DFT results

We ran r2SCAN+rVV10 on Bi and Sr on each other's sites in Sr5Bi3 (P63/mcm) (charge: 0) and found that its energy to exchange two nearby atoms is 5.46 eV.
We ran r2SCAN with HSE06 band edges on a native Y interstitial (Yᵢ) in tetragonal yttrium molybdate (Y₂Mo₃O₁₂) (P4̄2₁m) (growth conditions giving the lowest defect formation energy) and found that its formation energy with Fermi level in mid gap is 0.23 eV.
We ran DFT (r2SCAN) on a (101̄0)-oriented hexagonal SrHg₃ surface (P6₃/mmc) (terminated by 2 Hg, with Hg beneath) and found that its outer atoms move out from slab middle (Hg) is -0.03 Å.
We ran DFT (r2SCAN) on a (213̄4)-oriented rhombohedral Y₃InO₆ surface (R3̄) (Y₂O₂-terminated, with O beneath) and found that its outer atoms move out from slab middle (O) is -0.07 Å.